1. thermal ALD of Rh on Rh(111) from Rh(acac)3, then O3, doses: 10 Pa for 2 s then 100 Pa for 10 s, with 5 s purges, acac: acetylacetonate: a mean-field microkinetic model on rev-vdW-DF2 (worse than guessing on published processes) (remark: this model missed its lab check; the model has no sink for the precursor's carbon, so any that stays limits growth; no growth of Rh, with solid RhO2 favoured; that may be false, as this functional puts deposition too far uphill) net Rh GPC at 100 °C 0.00 atoms/nm²